DFT results

Within derived from the RPA on a second structure type (on r2SCAN's orbitals), CdO (Fm-3m) is found to have an abs(ΔE_RPA) relative to the zincblende (ZB) phase of 93 meV/atom.